Rh4O3 in R32 by DFT-r2SCAN → density 9.42 g/cm³, energy above the lowest-energy combination of other phases 72 meV/atom, cohesive energy E_c 4.89 eV atom⁻¹, DOS(E_F) 0.39 per eV per atom